## subsurface interstitial C under the Al-terminated θ-CuAl2(001) surface, 1.4 C atoms/nm², most stable site 2.15 to 4.3 Å deep
BEEF-vdW on rescaled rev-vdW-DF2 geometries results
remark: the same calculation in rev-vdW-DF2 missed its lab check on pure metals
energy change on absorbing C from CH₄(g) and releasing 2 H₂(g) (negative if energetically favourable): 2.63 eV
relative energy (on-surface carbon taken as zero): 0.52 eV

## CH₃C(CH₂)CH₃ adsorbed on the Mo (111) facet
r2SCAN+rVV10//rev-vdW-DF2 results
remark: the same calculation in rev-vdW-DF2 missed its lab check
chemisorption or physisorption energy (negative if bound): -1.63 eV
E_form using CH₄ gas and H₂ gas as references: 2.07 eV

## alpha-quartz SiO₂, vacancy–F defect pair (Va(Si)–F(O)), charge 0, C1 symmetry, local vibrational mode: the 2nd highest of 2, mainly a stretch of Si-F, in a phonon gap
r2SCAN results
remark: its lab check passed, but had no case like this
Δω_harm (²⁸Si→³⁰Si, one Si at 1.57 Å from defect F): -13.5 cm-1

## melt-quenched amorphous InGaZnO₄ (quench rate 3 K/ps), Ga atom (bonded to 4 O; 2.77 Å from the defect) at an O vacancy holding one H (charge +1; as H on metal; the missing O was bonded to 1 In, 1 Ga and 1 Zn; nearest metals In at 1.7 Å, Ga at 2.1 Å, Zn at 2.2 Å, Zn at 2.8 Å and Ga at 3.0 Å)
r2SCAN results
remark: such values missed their lab check; a learned potential made the glass
C_Q(⁷¹Ga): 29.8 MHz
EFG asymmetry parameter η: 0.73